Simulation summary

formula  symmetry  method  Debye characteristic temperature from elastic data [K]
TiMoN2  Pnnm  GGA-PBEsol  834.5
Ta2HfSi6  C222  GGA-PBEsol  537.6
Al3N2P  P3m1  HSE  715.8
InAl2P3  I-4m2  GGA-PBEsol  415.0
Mn2FeOsSi8  I4/mmm  PET-OMat-S (machine-learned potential)  559.3
EuInAlGe2  P3m1  r²SCAN  272.6
Ag2Mg2In2TeSe5  P1  GGA-PBEsol  179.8
LiAgAl2S4  I-4  HSEsol  341.3
Mg2Hf2GeO8  C2  GGA-PBEsol  375.8
RhGeO4  Cmmm  GGA-PBEsol  626.2
V2In3  C2/m  GGA-PBEsol  282.9
Rb2Sb2STe3  P1  PET-OMAD-S (machine-learned potential)  113.0
PbGe2Si2  Imm2  GGA-PBEsol  284.8
MnRu2Bi  Fm-3m  GGA-PBEsol  336.2
NbRhIr2  P4/mmm  DFT-LDA  479.4
ordered WGe0.5Si1.5  P4mm  GGA-PBEsol  574.8
NiCu2Sn  P4/mmm  GGA-PBEsol  336.5
BaSrCoPdN  Imma  SevenNet-0 (machine-learned potential)  227.1
Ag3WO3F3  R3  r²SCAN  158.9
ZrRh2Cu  P4/mmm  GGA-PBEsol  405.9
AgCuAl2S4  I-42m  r²SCAN  339.7
PtAl7  P-1  GGA-PBEsol  415.6
BeZn3STe3  R3m  GGA-PBEsol  267.8
Ba4TeSI2  P2/m  GGA-PBEsol  170.7
Cs2HfCl4Br2  C2/m  GGA-PBEsol  114.6
RbHgScF6  P312  HISS+SOC  193.0
BaPtWO6  P312  DFT-LDA  288.9
KAuS  Cmcm  GGA-PBEsol  132.0
TaTi3C4  Cmmm  GGA-PBEsol  802.6
CuInI4  I-4  GGA-PBEsol  109.1
Cu2HfSTe2  C2/m  GGA-PBEsol  216.5
Nb3Rh  Fm-3m  PET-OMAD-S (machine-learned potential)  359.2